Simulation summary

shandite-type Ni3Tl2S2 by DFT (r2SCAN) -> energy of formation -0.34 eV/atom
YSb(BO3)2 (P-1), no spin by DFT-PBE -> energy of formation -2.44 eV/atom
Mg5N3Br (P-6m2) by DFT (r2SCAN) -> energy of formation -0.93 eV/atom
elpasolite Cs2NaScF6 (Fm-3m) by r²SCAN0 -> energy of formation -3.67 eV/atom